Calculated properties

An ordered monolayer of the carboxylic acid C7H6O2 (R-COOH → RCOO* + ½ H2, R = phenyl) on bare WC(0001), ending in W (packing density 3.42 molecules/nm², 1 per supercell) was studied in r²SCAN+rVV10 on rev-vdW-DF2 geometries (remark: not checked against measurements), where its reaction energy per molecule relative to the uncoated surface and gas-phase molecules (negative = favorable) equals -2.10 eV and its bare-surface work function Φ_0 equals 5.14 eV. Within r²SCAN-D4/SMD//B3LYP-D4, Ti silicate Ti-O scission by OH⁻ (Ti(OSiH3)2(OH)-OSiH3 cluster, aqueous phase) (3 extra explicit H2O, [etchant] = 1 M, hydrolysis pathway) (remark: this method missed its lab check; the metal has fewer neighbors than in many solids, so may react far more easily than its film; the metal may hold too few waters; ωB97M-V's barriers on metals are below measured ones; forms with a further bridge, which can be much lower, were left out) is found to have a Gibbs energy of activation at 25 °C taken as the largest increase from the reactants or any preceding minimum of 28.5 kJ mol⁻¹ and a log10 of the Eyring rate constant per bond (s⁻¹) at 25 °C and 1 M etchant of 7.8. A surface Si atom (bonded to 3 Si, and to C of the adsorbate; 1.9 Å below the adsorbate-free surface's top heavy atom) beside reacted AlMeCl2 (split into AlCl3 (with Cl from the slab, with no bond to the surface) and CH3 (on Si)) on Cl-terminated Si(100)-(2×1) (one Cl per dimer atom) (adsorbate coverage of 0.85 per nm²) was studied in r²SCAN ΔSCF on r²SCAN+rVV10 geometries (remark: its lab check passed, but had no case like this; other products may be lower), where its Si 2p3/2 core-level binding energy (CLBE, from the surface's pre-adsorption vacuum level, aligned to one measured peak) equals 105.21 eV, its Si 2p3/2 relative binding energy (substrate line set to zero) equals 0.29 eV, its initial-state component of the Si 2p3/2 binding energy shift with respect to the substrate line equals 0.10 eV and its Si 2p3/2 final-state shift vs. the substrate line equals 0.19 eV. Within B3LYP-D4/C-PCM, the first intermediate in the aqueous cleavage of the B-O bond of B(OH)2-OSi(OH)3 (a cluster model of borosilicate glass) by HF (2 further explicit waters, etchant at 1 mol/L, associative path; at this point: adduct) is found to have a boron–oxygen separation along the bond to the leaving group of 1.459 Å, a length of the new B-F bond of 1.435 Å and an angle between the newly formed bond and the leaving-group bond of 108 deg. Within HSE06-D3(BJ)//r²SCAN+rVV10 with a CCSD(T) cluster correction, the etch step (*O)3Si(OSi(CH3)3) + HF(g) + H2O(g) → (*O)2SiF(OSi(CH3)3) + *OH + H2O(g) (HF breaking the Si-O back bond, with H2O as the proton's relay) on SiO2 (amorphous) with 2.1 × 10¹⁴ OSiMe3/cm² and 2.1 × 10¹⁴ OH/cm² (reaction site: Si, initial bonds to O: 1.59, 1.61, 1.65 and 1.65 Å, bond broken: 1.61 Å, cell area: 1.45 nm²) (remark: not checked against measurements; a better way to the gas may need less; one patch of a glass that a learned potential made; one site of one small amorphous model) is found to have a desorption energy E_des of the volatile product of 0.40 eV. substitutional In on the P site near the interface of In0.5Ga0.5As grown pseudomorphically on InP(001) (interface 1, 8.1 Å into InP, 4×In coordination) was studied in r²SCAN (remark: one site in one model; one charge is only metastable; not converged with the cell's size; the same calculation in HSE06 missed its lab check), where its +2/+1 trap level above the In0.5Ga0.5As valence band edge equals -0.30 eV. Within PBEsol + non-self-consistent spin-orbit coupling on rescaled r²SCAN geometries, an isolated [010] nanowire with a diameter of 0.99 nm, made of palladium monosilicide (Pnma, no. 62) (18-atom Pd9Si9 repeat unit) is found to have a DOS at E_F of 0.338 states/(eV atom). A metal with a share of the trapped electrons at interstitial H (charge -1; with two electrons trapped on metals) in amorphous oxide with a metal composition of In:Ga:Zn = 2:3:1 was studied in HSE06 ΔSCF on r²SCAN geometries (remark: not checked against measurements; a learned potential made the glass; some sites may ionize in a larger cell; some sites aren't minima in HSE06; most sites include a lasting rearrangement of the glass; most sites are probably less stable than at charge +1), where its 1-standard-deviation spread of the Ga 2p XPS chemical shift over the 20 sites at which that atom is gallium equals 0.27 eV. An O vacancy holding one H (charge 0; as H on metal; the missing O was bonded to 3 In; nearest metals In at 2.3 Å, In at 2.3 Å, In at 3.0 Å, Zn at 3.2 Å and Ga at 3.2 Å) in amorphous InGaZnO4 of low density (4.75 g/cm³) was studied in HSE06 on r²SCAN geometries (remark: not checked against measurements; a learned potential made the glass; this form is never the stable one in HSE06), where its overall ESR hyperfine broadening from In, Ga and H nuclei (standard deviation σ) equals 594.6 mT, its standard deviation σ of the entire In, Ga and H hyperfine pattern in ESR after removing the nucleus with the largest contribution equals 11.3 mT and its spin participation number divided by the number of atoms in the cell (N ≈ 170) equals 0.025. A surface Hf atom (bonded to 4 F and 4 O; 2.2 Å below the adsorbate-free surface's top heavy atom; one of 2 alike) beside intact adsorbed TiCl4 on fluorinated m-HfO2(-111) slab with 18.3 F atoms per nm² of surface (adsorbate coverage of 0.76 per nm²) was studied in r²SCAN ΔSCF on r²SCAN+rVV10 geometries (remark: its lab check passed, but had no case like this; the surface is metastable, as it has a lower form; partly dissociated, with a bond stretched by over 18%; its calibration, in a metal, may not carry over; a bond of the surface opens; less sure for a transition metal in a compound), where its Hf 4f7/2 core-level binding energy (CLBE, from the surface's pre-adsorption vacuum level, aligned to one measured peak) equals 24.78 eV. interstitial-type O defect near the boundary of non-crystalline HfO2 on non-crystalline In2O3 (interface 1, 0.0 Å into a-HfO2, bonds to 1 Hf + 2 O (q = +2) and to 2 Hf + 1 In (q = -2)) was studied in HSE06 (remark: one site in one model; this method missed its lab check), where its one third of the trace of the 17O hyperfine tensor A, atom with the most spin, charge state +1 equals -46.6 MHz. Within r²SCAN, fluorine trapped by the carbon vacancy in vanadium(IV) carbide (Fm-3m, no. 225) (F coordination: 6 V + 12 C) (remark: run without spin, though r2SCAN would give the crystal moments) is found to have a shortest fluorine-vanadium distance of 2.29 Å, a shortest fluorine-carbon distance of 2.92 Å and a distance from F to the nearest ideal C lattice site (vacant) of 0.00 Å. An S vacancy (charge 0; 1.6 Å into the monolayer MoS2 from the interface; nearest its centre are Mo at 2.4 Å, Mo at 2.4 Å and Mo at 2.4 Å) in a stack of single-layer MoS2 with an amorphous Al2O3 overlayer was studied in PBEsol on HSE06+D3(BJ) geometries (remark: atoms' shifts narrowly missed their lab check; one small model of the interface), where its mean initial-state Mo 3d core-level shift (CLS) in binding energy due to the defect for 3 atoms at 2.4 Å from its centre equals -0.02 eV, its defect-induced S 2p XPS binding energy shift in the initial-state approximation for the one atom of the lower-valued of 2 types located 3.1 Å from the center of the defect equals -0.10 eV, its defect-induced initial-state S 2p binding-energy shift averaged over 6 atoms 3.1 Å from the defect center (higher-valued of 2 site types at that distance) equals 0.02 eV, its initial-state Mo 3d binding energy shift due to the defect, for a single atom 3.9 Å from the defect centre equals 0.04 eV, its mean initial-state Mo 3d core-level shift (CLS) in binding energy due to the defect for 2 atoms at 4.0 Å from its centre equals 0.04 eV and its mean initial-state S 2p core-level shift (CLS) in binding energy due to the defect for 4 atoms at 4.4 Å from its centre equals 0.09 eV. a cluster of 2 tin atoms on the bare (001) face of C54 TiSi2 (putative global minimum, unreacted with the surface) was studied in PBEsol (remark: the same calculation in r2SCAN+rVV10 missed its lab check; the thin slab distorts; the surface is metastable, as it has a lower form), where its binding energy per atom relative to isolated adatoms (positive = bound) equals -0.02 eV and its binding energy of one atom to the rest of the adsorbed cluster, relative to an isolated adatom (positive if bound) equals -0.04 eV. An O atom (bonded to 2 In and 2 Ga; 3.31 Å from the defect) at an O vacancy (charge 0; the missing O was bonded to 1 In and 2 Ga; nearest metals Ga at 1.5 Å, In at 1.8 Å, Ga at 2.3 Å, Ga at 3.2 Å and Ga at 3.4 Å) in amorphous In-Ga oxide (In:Ga = 1:5) was studied in r²SCAN (remark: not checked against measurements; a learned potential made the glass; with the core hole its sign may differ), where its initial-state chemical shift of the O 1s binding energy from its mean in the defect-free film equals -0.15 eV and its O 1s binding energy shift without final-state effects, relative to the same atom in the absence of the defect equals 0.14 eV. Within TASK, V_Si near the interface of coherently strained Si on Si0.75Ge0.25(001) (depth in Si0.75Ge0.25 = 7.6 Å relative to interface 1, first-shell neighbours 1×Ge, 3×Si) (remark: one site in one model; one charge is only metastable; a broken-symmetry spin state; the same calculation in HSE06 missed its lab check) is found to have a +1/0 trap level above the Si0.75Ge0.25 valence band edge of -0.13 eV. Within HSE06 on r²SCAN geometries, an O atom (neighbours Ga at 1.84 Å (which has 3 O), Ga at 1.90 Å (4 O), Zn at 1.96 Å (4 O); 2.84 Å from the defect) at an O vacancy holding one H (charge +1; as H on metal; the missing O was bonded to 1 Ga and 3 Zn; nearest metals Ga at 1.9 Å, Zn at 2.1 Å, Zn at 2.7 Å, Ga at 2.8 Å and Zn at 3.1 Å) in amorphous Ga-Zn oxide (Ga:Zn = 1:1) (remark: such values missed their lab check; a learned potential made the glass) is found to have a ¹⁷O quadrupole coupling constant (C_Q) of 6.01 MHz and an electric field gradient asymmetry parameter of 0.53. Within ωB97X-D3(BJ), the gas-phase protolysis MnCp2 + HI → MnCpI + CpH is found to have a d(H–I) of the reacting bond in the second reactant of 1.61 Å and a Mayer bond order of the second reactant's reacting hydrogen–iodine bond of 0.99. Within ωB97M-V//ωB97X-D3(BJ), gaseous MoCpCl3 (remark: the singlet is spin-contaminated, so the true gap may be twice this) is found to have a ΔE(triplet → singlet) of 32.3 kJ mol⁻¹. the gas-phase ion-pair formation e⁻ + ScEt2(NH2) → ScEt2⁺ (rearranged) + NH2⁻ + e⁻ was studied in B2GP-PLYP-D3(BJ)//ωB97X-D3(BJ) (remark: not checked against measurements), where its thermochemical reaction threshold ΔE(0 K) equals 9.11 eV. A C atom (in C4H10AlO; bonded to H, O and 2 C) of reacted AlMe2(OiPr) (split into C4H10AlO (on Ga and N) and CH3 (on Ga)) on bare (10-10) face of GaN (adsorbate coverage of 1.01 per nm²) was studied in PBEsol ΔSCF on r²SCAN+rVV10 geometries (remark: not checked against measurements; other products may be lower), where its C 1s binding energy shift relative to C bonded to H, O and 2 C in gas-phase AlMe2(OiPr) equals -0.30 eV. solid Ca(C5Me5)2(C4H10O) (C4H10O has SMILES CCOCC) (molecular crystal, space group P212121, 4 formula units per primitive cell, hypothetical packing copied from the Sr analogue, an ordered model of a disordered crystal) was studied in rev-vdW-DF2 (remark: this method missed its lab check on differences between like compounds; this functional's sublimation energies depend on the pseudopotentials), where its ΔE_sub (static, no vibrations) equals 146.1 kJ mol⁻¹, its subl. enthalpy (298 K, ΔE_static − 2RT approximation) equals 141.2 kJ mol⁻¹, its crystal dissociation energy into unrelaxed monomers equals 152.4 kJ mol⁻¹ and its molecular relaxation energy (gas-phase minimum minus isolated molecule at its crystal geometry) equals -6.3 kJ mol⁻¹. Within r²SCAN+rVV10, Y-substituted wurtzite AlN (25% of all cation sites) with neighboring c-plane cation layers filled one by one (stress-free conditions, Al36Y12N48 computational cell, 48 formula units reversing polarization by the lowest-barrier unconstrained path located) is found to have a volume per cation site (TS) of 24.30 Å³, a saddle-point c/a ratio of 1.635 and a theoretical band gap (at the transition state) of 2.72 eV. Within LC-ωPBE-D3(BJ)/SMD//B3LYP-D4 with no outer waters, the aqueous conversion of [Hf(C9H6NO)(OH)(H2O)5]²⁺ (dodecahedral, singlet, ligand bound by 1 phenolic O and 1 ring N) to [Hf(C9H7NO)(OH)2(H2O)3]²⁺ (octahedral, singlet, ligand bound by 1 phenolic O, protonated at ring N) (balanced by liquid water; ligand, in any protonation state: 8-hydroxyquinolinate) (remark: not checked against measurements) is found to have a ΔG°(25 °C) of -11.2 kJ mol⁻¹.